Computed values

## BiRb₂IO₆ [Fm3̄m], keeping the K₂BiIO₆ lattice
GW (G0W0 from HSE06) results
calculated Eg (direct): 3.995 eV

## Na₂HfO₃ (sodium hafnate) [C2/c]
DD-RSH-CAM results
calculated Eg (direct): 7.328 eV

## InSe [Pnnm]
evGW0@PBEsol results
calculated Eg (direct): 2.069 eV
experiment: InSe (hexagonal layered): smallest direct gap 1.4 eV

## Zr₃S₂Se₄ [P3m1]
sX-LDA results
calculated Eg (direct): 1.482 eV

## AuKC₂ [P4₂/mmc], (001) in-plane biaxial strain of +2.4%
r²SCAN+rVV10 results
calculated Eg (direct): 2.311 eV

## AlGaB₃N₅ [R3m], +1.5% equibiaxial strain in (0001), other strain components zero
DFT (r2SCAN) results
calculated Eg (direct): 4.115 eV

## ordered Mg₀.₅Hg₀.₅O [R3̄m], +2% strain applied along the [11̄00] axis
hybrid DFT (HSE06) results
calculated Eg (direct): 3.652 eV
E_strained − E_unstrained: 1.914 meV per atom
σ (uniaxial, tension positive): 2.483 GPa

## AlGaInAs₃ [C222₁]
DSH results
calculated Eg (direct): 1.591 eV

## SrO2 [C2/c]
DFT (r2SCAN) results
calculated Eg (direct): 3.848 eV

## AlGaIn₂Se₄ [C2]
hybrid DFT (HSE06) results
calculated Eg (direct): 2.328 eV

## Ruddlesden-Popper Sr2TiO4 [I4/mmm]
mBEEF results
calculated Eg (direct): 2.660 eV

## ZrSrAs₂O₈ [C2/m], at p = 12 GPa
vdW-DF-cx results
calculated Eg (direct): 3.824 eV